Calculated properties

DFT-HSE06 run on CuAlGeS4 (space group I-4, no. 82), S vacancy defect (Vac_S) finished: E(2+/0) - E_VBM = 0.59 eV, E_CBM - E(2+/0) = 2.39 eV
r²SCAN with HSE06 band edges run on Ba2LaAg5S6 (space group C2/m, no. 12), Zr substituting for La (Zr_La) (remark: further charges may be stable) finished: emission FWHM at 300 K for hole capture in charge state 0 = 0.35 eV
DFT-HSE06 run on CaFe0.75Mg0.25Si2O6 (space group C2/c), random alloy finished: calculated electronic band gap = 3.77 eV
r²SCAN+rVV10 with HSE06 band edges run on Sr4Se3S (space group P4/mmm), N on S's site finished: no-phonon line energy for electron trapping by the defect in charge state 0 = 1.60 eV, E_rel (e⁻ capture at q = 0) = 0.73 eV, average phonon energy for electron capture in charge state 0 = 17 meV, lower-bound Huang-Rhys factor for capture of an electron by the defect with charge 0 = 42.5, classical electron capture barrier ΔE_b (initial charge 0) = 0.26 eV, PL band maximum ħω_max for radiative capture of a CBM electron in charge state 0 = 0.87 eV